GGA-PBEsol gives a two-dimensional crystal of AsMn2PS6 a lattice constant a of 5.886 Å, a mean distance to the nearest neighbour of 2.184 Å and a height between the outermost atoms of 3.096 Å.